NaCa4GaAs2Te3 (space group P21/c) / HSE06 / calculated E_g: 1.95 eV
intermetallic OsPt3 (space group R-3m) / r2SCAN / calculated E_g: 0.00 eV
indium tin telluride (In2SnTe) (space group I-42d) / HSE06 / calculated E_g: 0.34 eV
CaAl2As2 (space group P63/mmc) / HSEsol / calculated E_g: 0.72 eV
Mg3Sn3Sb2I12 (space group P3m1) / HSE06 / calculated E_g: 1.23 eV
AcCu8In7O16 (space group P2/m) / HSE06 / calculated E_g: 1.84 eV
La6Th2O8Te5 (space group I4/mmm) / r2SCAN / calculated E_g: 1.11 eV
yttrium chromium oxide (Y7Cr8O24) (space group Pm) / r2SCAN / calculated E_g: 0.00 eV
lithium scandium rhodium bromide (LiSc6RhBr12) (space group R-3) / r²SCAN+rVV10 / calculated E_g: 0.16 eV
MgTi3V2Si2O16 (space group C2/m) / HSE06 / calculated E_g: 3.77 eV
barium cadmium telluride (Ba2CdTe3) (space group Pnma) / G0W0 with spin-orbit coupling / calculated E_g: 2.46 eV
V5S8 (space group P63/mmc) / r2SCAN / calculated E_g: 0.00 eV